Simulation summary

| Crystal | Symmetry | System | Method | Remark | Result |
|---|---|---|---|---|---|
| trigonal Al₃Zn₉Mo₂ | P3̄m1 | neutral vacant zinc site (next to 2 Mo and 8 Zn), 42-atom cell, from the pure elements | PET-OMat-S (machine-learned potential) | - | defect formation energy 1.03 eV |
| monoclinic CsAuF₄ (cesium tetrafluoroaurate) | C2/m | substitutional cobalt impurity at the gold site (site 2 of 2), 1 in 4 | DFT (PBEsol) | doubtful: it relaxed to a cell whose proportions differ from the given one's by over 8% | net spin magnetic moment per cell 2 μ_B; highest spin magnetic moment among all atomic sites 1.613 μ_B |
| orthorhombic Al₂AgSrSi | Imm2 | (100)-oriented surface, 8.4 Å film | r2SCAN+SOC | - | surface energy 1.03 J m⁻² |
| tetragonal CaKAs | P4/nmm | neutral vacant arsenic site, 24-atom cell | DD-r2SCANH | doubtful | calculated maximum gap around the Fermi energy 0.865 eV |
| Nb3Al8 | C2/m | - | vdW-DF2 | - | calculated band gap 0.00 eV |
| PtPd2Al | I4/mcm | (101) surface, 11.1 Å film | mBEEF | doubtful: it includes the strain energy of another functional's geometry | surface energy 1.54 J m⁻² |
| monoclinic ordered Sr₂Zn₀.₅Cd₀.₅O₃ | C2/m | - | DSH | - | calculated band gap 3.07 eV |
| tetragonal Si₃Ge₂Sn | I4̄m2 | (100)-oriented surface, 8.0 Å film, hydrogen-capped | DFT (LDA) | - | electron affinity (EA) 3.74 eV |